Computed values

fergusonite LuTaO₄ [C2/c], (001)-plane biaxial strain: +1% / DFT-PBEsol (remark: doubtful) / conduction-band effective mass: 1.54 m₀
C10H9BrClNO2 [P21], at 8 GPa / rVV10 (remark: doubtful: the cell isn't fully relaxed) / conduction-band effective mass: 2.14 m₀
Ba2MnZnO2SeS [P3m1] / DFT-PBEsol / conduction-band effective mass: 0.29 m₀
R-Nb₂O₅, (010)-plane biaxial strain: -1% / LAK / conduction-band effective mass: 0.65 m₀ [lab value: unstrained Nb2O5 (phase not stated): electron mass 3 m_e (density-of-states)]
ordered MgAl₁.₅Ga₀.₅Te₄ [C2] / DFT-r2SCAN / conduction-band effective mass: 0.45 m₀
yttrium aluminum nitride Y₄Al₃N₇ [R3m] / DFT-HSE06 / conduction-band effective mass: 0.35 m₀
Cd7HgS6Se2 [P3m1] / DFT-r2SCAN / conduction-band effective mass: 0.11 m₀
Zn3Bi2S2Cl8 [C2/m] / r2SCAN+D4 / conduction-band effective mass: 0.78 m₀
ordered Na₀.₂₅Li₀.₇₅O [P1̄], P1̄ configuration, 56% heteroatomic pairs / TASK / conduction-band effective mass: 1.31 m₀
Na3AsS4 [I-43m] / v2-sregTM / conduction-band effective mass: 0.62 m₀
ordered Cs₀.₅K₀.₂₅Rb₀.₂₅Mg₀.₅Cd₀.₅Sb [Fmm2], uniaxial strain ∥ [100]: +1.2% / LAK / conduction-band effective mass: 0.18 m₀
sodium barium cobalt hydride NaBaCoH₆ [F4̄3m] / DFT (LDA) / conduction-band effective mass: 0.88 m₀
molybdenum sulfide MoS₂ [P6̄m2], P = 2 GPa / DFT-HSE06 / conduction-band effective mass: 0.59 m₀ [lab value: MoS2 (P63/mmc): electron mass 0.85 m_e (approximate, electron-doped surface layer, density of order 1e13 cm-2, ARPES)]
ordered ZnSe₀.₈Te₀.₂ [R3m] / DFT-PBEsol / conduction-band effective mass: 0.08 m₀
BaSr2CaS4 [Cmmm], -2% biaxial strain in the (001) plane / DFT-r2SCAN (remark: doubtful) / conduction-band effective mass: 0.43 m₀
magnesium silver molybdenum selenide MgAg₂MoSe₄ [I4̄] / r2SCAN+D3(BJ) (remark: not the ground state; doubtful) / conduction-band effective mass: 1.11 m₀